Calculated properties

Task: estimate the HSE06 result for C on O's site next to N on O's site in monoclinic HfO2 in P21/c (charge 0, spin 1/2, on the O site with 4 Hf at a mean 2.20 Å and the O site with 3 Hf at a mean 2.08 Å, about C1 symmetry, nucleus: Hf with 6 O at 2.02 to 2.36 Å and 1 C at 2.31 Å, 2.31 Å from the atom with the most spin) (remark: this charge is never the stable one; the isotropic part lacks core polarization).
Answer: ¹⁷⁷Hf Fermi contact hyperfine interaction -26.5 MHz and ¹⁷⁷Hf anisotropic hyperfine parameter b (A∥ = a + 2b) 1.88 MHz